Calculated properties

When Zr2Rh2Ga in Immm is calculated with r2SCAN meta-GGA, the N_4d(E_F) of Zr in states/(eV·Zr atom) is 1.15, the N_4d(E_F) of Rh in states/(eV·Rh atom) is 0.35, the N_4s(E_F) of Ga in states/(eV·Ga atom) is 0.050 and the N_4p(E_F) of Ga in states/(eV·Ga atom) is 0.46.
When Y8Zn in I4/mmm, no. 139 is calculated with r2SCAN meta-GGA, the N_4d(E_F) of Y in states/(eV·Y atom) is 1.03 and the N_3d(E_F) of Zn in states/(eV·Zn atom) is 0.008.
When Zr2Co12P7 in P-6, no. 174 is calculated with r2SCAN meta-GGA, the N_4d(E_F) of Zr in states/(eV·Zr atom) is 0.40, the N_3d(E_F) of Co in states/(eV·Co atom) is 0.42 and the N_3p(E_F) of P in states/(eV·P atom) is 0.13.
We ran r2SCAN meta-GGA on La4CuAu3 in Pmm2, no. 25 and found that its N_5d(E_F) of La in states/(eV·La atom) is 0.84, its N_4f(E_F) of La in states/(eV·La atom) is 0.098, its N_3d(E_F) of Cu in states/(eV·Cu atom) is 0.058 and its N_5d(E_F) of Au in states/(eV·Au atom) is 0.044.
When Sc8MgAg2 in C2/m, no. 12 is calculated with r2SCAN meta-GGA, the N_3d(E_F) of Sc in states/(eV·Sc atom) is 1.19 and the N_4d(E_F) of Ag in states/(eV·Ag atom) is 0.10.
We ran r²SCAN+rVV10 on Y4Sb2Te in I-42d, no. 122 and found that its N_4d(E_F) of Y in states/(eV·Y atom) is 1.05, its N_5s(E_F) of Sb in states/(eV·Sb atom) is 0.006, its N_5p(E_F) of Sb in states/(eV·Sb atom) is 0.11, its N_5s(E_F) of Te in states/(eV·Te atom) is 0.006 and its N_5p(E_F) of Te in states/(eV·Te atom) is 0.076.
We ran r2SCAN meta-GGA on Sc6AsP2S3 in C2/m, no. 12 and found that its N_3d(E_F) of Sc in states/(eV·Sc atom) is 0.61, its N_4s(E_F) of As in states/(eV·As atom) is 0.004, its N_4p(E_F) of As in states/(eV·As atom) is 0.078, its N_3p(E_F) of P in states/(eV·P atom) is 0.056 and its N_3p(E_F) of S in states/(eV·S atom) is 0.063.
When Mn4Sb3 in C2/m is calculated with r2SCAN meta-GGA, the N_3d(E_F) of Mn in states/(eV·Mn atom) is 0.35, the N_5s(E_F) of Sb in states/(eV·Sb atom) is 0.020 and the N_5p(E_F) of Sb in states/(eV·Sb atom) is 0.33.
When La4TiSn8 in Pmm2, no. 25 is calculated with r2SCAN meta-GGA, the N_5d(E_F) of La in states/(eV·La atom) is 0.48, the N_4f(E_F) of La in states/(eV·La atom) is 0.089, the N_3d(E_F) of Ti in states/(eV·Ti atom) is 1.35, the N_5s(E_F) of Sn in states/(eV·Sn atom) is 0.029 and the N_5p(E_F) of Sn in states/(eV·Sn atom) is 0.31.
When Sr6Ge5N2 in Pmmn, no. 59 is calculated with r2SCAN meta-GGA, the N_4d(E_F) of Sr in states/(eV·Sr atom) is 0.10, the N_4s(E_F) of Ge in states/(eV·Ge atom) is 0.002, the N_4p(E_F) of Ge in states/(eV·Ge atom) is 0.14 and the N_2p(E_F) of N in states/(eV·N atom) is 0.052.
We ran r2SCAN meta-GGA on Ti4AlCO2 in P63/mmc, no. 194 and found that its N_3d(E_F) of Ti in states/(eV·Ti atom) is 0.95, its N_3p(E_F) of Al in states/(eV·Al atom) is 0.12, its N_2p(E_F) of C in states/(eV·C atom) is 0.085 and its N_2p(E_F) of O in states/(eV·O atom) is 0.12.
When LaMnNiP2 in I-4m2, no. 119 is calculated with r2SCAN meta-GGA, the N_5d(E_F) of La in states/(eV·La atom) is 0.36, the N_4f(E_F) of La in states/(eV·La atom) is 0.084, the N_3d(E_F) of Mn in states/(eV·Mn atom) is 0.24, the N_3d(E_F) of Ni in states/(eV·Ni atom) is 0.41 and the N_3p(E_F) of P in states/(eV·P atom) is 0.22.
We ran r2SCAN meta-GGA on BiCoSe in Pmn21, no. 31 and found that its N_6s(E_F) of Bi in states/(eV·Bi atom) is 0.019, its N_6p(E_F) of Bi in states/(eV·Bi atom) is 0.11, its N_3d(E_F) of Co in states/(eV·Co atom) is 0.28 and its N_4p(E_F) of Se in states/(eV·Se atom) is 0.099.
We ran r2SCAN meta-GGA on Am (americium) in Fm-3m, no. 225 and found that its N_6d(E_F) of Am in states/(eV·Am atom) is 0.60 and its N_5f(E_F) of Am in states/(eV·Am atom) is 0.34.
When La6Bi2As3Te in C2/m, no. 12 is calculated with r²SCAN+rVV10, the N_5d(E_F) of La in states/(eV·La atom) is 0.35, the N_4f(E_F) of La in states/(eV·La atom) is 0.044, the N_6s(E_F) of Bi in states/(eV·Bi atom) is 0.001, the N_6p(E_F) of Bi in states/(eV·Bi atom) is 0.081, the N_4s(E_F) of As in states/(eV·As atom) is 0.001 and the N_4p(E_F) of As in states/(eV·As atom) is 0.047.
When Zr6CoSe2 in P-62m, no. 189 is calculated with r2SCAN meta-GGA, the N_4d(E_F) of Zr in states/(eV·Zr atom) is 0.61, the N_3d(E_F) of Co in states/(eV·Co atom) is 0.61 and the N_4p(E_F) of Se in states/(eV·Se atom) is 0.042.